Calculated properties

Compound & Space group & System & Method & WF [eV] \\
\hline
RuNiGe$_{2}$ & P2$_{1}$ & (100) facet, 4.8 Å thick film & GGA-PBEsol & 4.57 \\